HCOO/Ir(111) by optB88-vdW//rev-vdW-DF2 (remark: the same calculation in rev-vdW-DF2 missed its lab check) → formation energy E$_{f}$ with respect to gaseous H$_{2}$O, CH$_{4}$ and H$_{2}$ 0.99 eV
BBB adsorbed on Al/Sc-terminated Al3Sc(111) by RPBE//rev-vdW-DF2 (remark: the same calculation in rev-vdW-DF2 missed its lab check) → formation energy (reference species: BH$_{3}$(g), H$_{2}$(g)) -0.40 eV
H_i in a-Ga-Zn-O (Ga:Zn = 5:1), mean over 23 sites with 2 Ga around the hydroxyl's O, Fermi level at the conduction band minimum, against ½H2 by HSE06 (remark: a learned potential made the glass; not checked against measurements) → ΔE$_{f}$ (charge +1) 0.04 eV
fluorine substituting for oxygen in amorphous InGaZnO$_{4}$ with a low density of 5.24 g/cm³, at an O site originally bonded to Zn at 2.00 Å, In at 2.04 Å, In at 2.05 Å, Fermi level at the conduction band minimum, against ½F2 and ½O2 by HISS (remark: a learned potential made the glass; not checked against measurements; one site in one model) → ΔE$_{f}$ (charge +1) -0.71 eV, ΔE$_{f}$ (charge -1) -0.10 eV
oxygen interstitial (O_i) in a-In-Ga-Zn-O with In:Ga:Zn = 1:1:2, at a site where it rests at charge 0 as a peroxide ion, with O bonded to Ga at 2.13 Å, Zn at 2.16 Å, In at 2.22 Å, and O bonded to Ga at 1.91 Å, Zn at 2.10 Å, Zn at 2.11 Å, Fermi level at the conduction band minimum, against ½O2 by HSE06 (remark: a learned potential made the glass; not checked against measurements, and a related check on crystals missed; a single hole may be bound too weakly; one site in one model) → ΔE$_{f}$ (charge -1) 0.61 eV
Ta(NH$_{3}$)F$_{4}$ adsorbed on the N-terminated (10$\bar{1}$1) surface of ε-TaN by r²SCAN+rVV10//rev-vdW-DF2 (remark: the same calculation in rev-vdW-DF2 missed its lab check) → formation energy taking Ta(s), HF(g), NH$_{3}$(g) and H$_{2}$(g) as the reference states -9.30 eV
one N atom replacing one O atom in amorphous In-Zn oxide (In:Zn atomic ratio 5:1), at an O site originally bonded to In at 2.06 Å, In at 2.13 Å, In at 2.24 Å, Fermi level at the conduction band minimum, against ½N2 and ½O2 by HSE06 (remark: a learned potential made the glass; not checked against measurements, and a related check on crystals missed; one site in one model) → ΔE$_{f}$ (charge -1) 4.55 eV
IrCp adsorbed on Al/Ir-terminated IrAl(110) by rev-vdW-DF2 (remark: this method missed its lab check) → ΔE$_{f}$ (vs. Ir(s), CH$_{4}$(g), H$_{2}$(g)) 5.41 eV
interstitial Cl in amorphous In-Ga-Zn oxide (In:Ga:Zn = 2:2:1), at a site where it rests at charge -1 as a chloride ion, with Cl bonded to In at 2.61 Å, In at 2.62 Å, In at 2.90 Å, Fermi level at the conduction band minimum, against ½Cl2 by HSE06 (relaxed in HSE06) (remark: a learned potential made the glass; not checked against measurements; one site in one model) → ΔE$_{f}$ (charge -1) -0.52 eV
CHCHCH(O)CHCCC adsorbed on Ru(10-11) by optB88-vdW//rev-vdW-DF2 (remark: the same calculation in rev-vdW-DF2 missed its lab check) → formation energy E$_{f}$ with respect to gaseous CH$_{4}$, H$_{2}$O and H$_{2}$ 7.15 eV
CH$_{3}$NCHC(CH$_{2}$)O surface species on NiSi(010) with Ni and Si in the outermost layer (axis lengths b < a < c) by optB88-vdW//rev-vdW-DF2 (remark: the same calculation in rev-vdW-DF2 missed its lab check) → reaction energy of formation from gaseous CH$_{4}$, H$_{2}$O, NH$_{3}$ and H$_{2}$ 2.60 eV
Al(CH3) adsorbed on Al/Ni-terminated NiAl(110) by RPBE//rev-vdW-DF2 (remark: the same calculation in rev-vdW-DF2 missed its lab check) → ΔE$_{f}$ (vs. Al(s), CH$_{4}$(g), H$_{2}$(g)) -0.04 eV